Simulation summary

Ca2OS (space group I-42d) by PET-MAD-S 1.6 (machine-learned potential) (remark: without LO-TO splitting) → ω_max(Γ) 426 cm⁻¹
CMnO₃ (space group P2/c), 120° spiral magnetic order by DFT (LDA) → largest local spin magnetic moment μ_spin 4.077 μB, energy difference ΔE with respect to the FM-initialised solution -29.33 meV per Mn atom; vs expt.: CMnO3 (calcite, R-3c): ordered moment 5 μB (for Mn)